First-principles data

- NbW2Mo2 (Fmmm, orthorhombic), +2% uniaxial strain along [100]: GGA-PBE first-shell W bond distance (max.) 3.255 Å, average lateral strain -0.529 %
- LaLuTa2O8 (C2, monoclinic): MACE-MPA-0+D3(BJ) (machine-learned potential) compression modulus 154 GPa